First-principles data

| Formula | Symmetry | Theory | Result |
|---|---|---|---|
| HfTiAgAu | P4mm | r²SCAN | total magnetic moment per atom 0.00 μ_B/atom |
| Sr$_{4}$CrMoO$_{8}$ | C2/m | r2SCAN+U | average electron effective mass 3.30 m₀ |
| BaLaAgTeSe$_{2}$ | Cmcm | r2SCAN+rVV10 | principal component of the electric field gradient at the lanthanum site 4.04 ×10²¹ V/m²; η of the EFG at La 0.95; La quadrupolar coupling constant C$_{Q}$ (absolute value) 20.1 MHz; La NQR frequency ν$_{NQR}$ (highest line) 3.89 MHz; principal component of the electric field gradient at the tellurium site -14.5 ×10²¹ V/m²; η of the EFG at Te 0.19 |
| Sr$_{2}$AgAu$_{6}$Zn | C2/m | r²SCAN | reflectance at 450 nm 56 %; reflectance at 550 nm 63 %; reflectance at 633 nm 61 %; reflectance at 650 nm 60 % |